formula; space group; system; theory; remark; result
lanthanum- and potassium-codoped perovskite SrHfO3, 1 La and 1 K for Sr per 8 formula units; -; most stable configuration found, stress-free, Pm symmetry, pseudocubic setting (a ≤ b ≤ c); GGA-PBEsol; the same calculation in PBEsol on the r2SCAN+rVV10 structure missed its lab check; "a-axis high-frequency permittivity ε∞ 4.46; electronic dielectric constant ε∞ along b 4.48; optical permittivity ε∞ along c 4.49"
Hf2Si2O5N2 with an amorphous structure; -; reaction Si-N + H2 → Si-H + H-N of one molecule with one Si-N bond, transition state (‡), representative 1.69 Å Si–N bond, Si with 2 O and 2 N, departing N with 3 Si at 120° and 151° to the bond; r²SCAN+rVV10; "a learned potential made the glass; other bonds change too; the attacked bond doesn't fully break"; "QTAIM charge of the attacked Si center 3.11 e; atoms-in-molecules (AIM) net charge of the leaving nitrogen -2.14 e; q_Bader(attacking H of the molecule) -0.56 e; Bader effective charge of the H atom that undergoes transfer 0.39 e"
amorphous Ga-Zn oxide (Ga:Zn = 2:1); -; "O atom (bonded to 3 Ga; 2.57 Å from the defect) at interstitial H (charge -1; as H on metal; nearest metals Ga at 1.5 Å, Ga at 2.5 Å, Ga at 2.8 Å, Ga at 3.0 Å and Ga at 3.1 Å)"; HSE06 on r²SCAN geometries; "such values missed their lab check; a learned potential made the glass; usually not the lowest form at this charge"; ¹⁷O quadrupole coupling C_Q (eQV_zz/h) 5.75 MHz
SiO2(101) (α-cristobalite, 4.9 single silanols/nm²); -; "band of the bend of OH bonded to Si (mixed with the Si-O stretch of OH bonded to Si; one mode per cell) at the reacting site after the step O-MoCl4* + H2S → O-MoCl3(SH)* + HCl (earlier: MoCl5 binds at O-H and loses Cl as HCl), slab model with a cell area of 1.6 nm²"; GGA-PBEsol; "not checked against measurements; the product may have lower forms"; IR intensity per cell with the field normal to the surface 15 km/mol
AlH(CH3)2* → AlH(CH3)* + CH3* step on Al-terminated RuAl(100) already holding 11.2 CO* per nm²; -; periodic surface cell of 1.07 square nanometres; harmonic transition-state theory on optB88-vdW//rev-vdW-DF2; "the same calculation in rev-vdW-DF2 missed its lab check on clean surfaces' barriers; the layer rearranges into a higher form than its reference, and a lower one may exist; an adsorbed state may be short-lived; the barrier may be too low, as DFT didn't follow the whole path"; log10 of the reverse rate constant in s⁻¹ at 300 °C, per site at unit coverages 4.3
HfO2; Pca21; Y on Hf's site next to interstitial H, charge +1, spin 1/2, about C1 symmetry, nucleus: O with 2 Hf at 2.10 to 2.15 Å, 1 O at 2.36 Å and 1 Y at 2.39 Å, with the most spin; PBEsol on HSE06 geometries; the electron may be partly the host's own; "isotropic ¹⁷O hyperfine constant A_iso -25.1 MHz; ¹⁷O anisotropic hfi parameter (A∥ − a)/2 -69.2 MHz; e²qQ/h for ¹⁷O -6.94 MHz; net spin within the atom's Voronoi cell 0.456 electrons"
monoclinic ZrO2; P21/c; N on O's site next to Sc on Zr's site, charge +1, at a 3-fold site of O, C1 symmetry; r2SCAN meta-GGA; -; "bond length r(N–O) in the defect centre 1.393 Å; total magnetic moment (spin contribution) 1 Bohr magnetons"
amorphous In-Ga-Zn oxide (In:Ga:Zn = 3:2:1); -; In atom (bonded to 6 O at 2.10 to 2.29 Å), defect-free, quenched sample 7; HSE06 on r²SCAN geometries; "such values missed their lab check, which had only other elements; a learned potential made the glass"; ¹¹⁵In NQCC (C_Q) -170 MHz
the reaction Ni(Me-amd)2(g) + 15 O3(g) → Ni(s) + 4 CO2(g) + 4 HCN(g) + 15 O2(g) + 7 H2O(g); -; Me-amd: N,N'-dimethylacetamidinate; rev-vdW-DF2; this method missed its lab check, putting depositions too far uphill; "ΔE_elec of reaction -45.73 eV; Gibbs free energy of reaction at 200 °C and 1 bar partial pressure of each gas -55.75 eV; Gibbs free energy of reaction at 300 °C and 1 bar partial pressure of each gas -57.80 eV; Gibbs free energy of reaction at 400 °C and 1 bar partial pressure of each gas -59.82 eV"
gaseous Al(OMe)3; -; name: trimethoxoaluminium; G0W0@ωB97X-D3(BJ)//ωB97X-D3(BJ); not checked against measurements; "ionisation energy of occupied level 2, counted from the highest, degenerate levels grouped 11.3 eV; ionisation energy of occupied level 3, counted from the highest, degenerate levels grouped 11.4 eV; ionisation energy of occupied level 4, counted from the highest, degenerate levels grouped 15.0 eV; ionisation energy of occupied level 5, counted from the highest, degenerate levels grouped 15.2 eV; ionisation energy of occupied level 6, counted from the highest, degenerate levels grouped 15.5 eV; ionisation energy of occupied level 7, counted from the highest, degenerate levels grouped 16.0 eV"
HfC; Fm-3m; F trapped at a vacancy of C, F next to 6 Hf; r2SCAN meta-GGA; not checked against measurements; "interstitial F–vacancy binding energy without zero-point correction (positive = attractive) 4.98 eV; vacancy trapping energy of interstitial fluorine with zero-point correction (positive when trapping is favorable) 4.98 eV"
reaction Mo(CH2CHCH2)Cp(CO)2* → Mo(CH2CHCH2)(CO)2* + (Cp)* on Mo(321); -; -; rev-vdW-DF2; "this method missed its lab check; an adsorbate's ring lies on the surface, and has nearly left its metal"; Ea from the adsorbed reactant 0.53 eV